Simulation summary

compound; symmetry; case; functional; integrated p spin density inside the atomic PAW sphere [electrons]
α-Al2O3; R-3c; defect pair of hydrogen in an interstitial position and carbon on the oxygen site (H(i)–C(O)), charge 0, spin 1/2, about C1 symmetry, nucleus: O with 4 Al at 1.87 to 1.99 Å, 2.7 Å from the atom with the most spin; DFT-HSE06; 0.030
low quartz (SiO2); -; carbon on the oxygen site (C(O)), charge 0, spin 1, about C1 symmetry, nucleus: O with 2 Si at 1.61 to 1.62 Å, 2.78 Å from the atom with the most spin; DFT-HSE06; 0.027
monoclinic HfO2; P21/c; Ru on Hf's site, charge +2, spin 1, about C1 symmetry, nucleus: O with 1 Ru at 2.03 Å and 3 Hf at 2.22 to 2.35 Å, 2.03 Å from the atom with the most spin; DFT-HSE06; 0.056